First-principles data

thermal ALD of Mo on Mo(110) from Mo(acac)3, then AlH3(N(CH3)3), doses: 10 Pa for 2 s then 100 Pa for 10 s, with 5 s purges, acac: acetylacetonate; a mean-field microkinetic model on RPBE//rev-vdW-DF2 (worse than guessing on published processes) (remark: this model missed its lab check; the precursor already loosens a ligand as it lands; the model has no sink for the precursor's carbon, so any that stays limits growth; the cycles deposit an excess of the co-reactant's metal, with solid Al2O3 favoured; the co-reactant alone keeps depositing its own metal); net Mo GPC at 100 °C: 0.00 atoms/nm²; net Mo GPC at 200 °C: 0.00 atoms/nm²; net Mo GPC at 300 °C: 0.00 atoms/nm²; net Mo GPC at 400 °C: 0.00 atoms/nm²